Simulation summary

Calculations on the reaction O-H* + benzaldehyde → O-(benzaldehyde·H)* on a-SiO2 (4.1 OH/nm²) (1.45 nm² of surface per supercell) with r2SCAN+rVV10 (remark: this method missed its lab check on barriers; one patch of a glass that a learned potential made; the slab has a lower form) yield an activation energy from the adsorbed state of 1.45 eV and an E_TS − E(separated reactants) of 0.11 eV.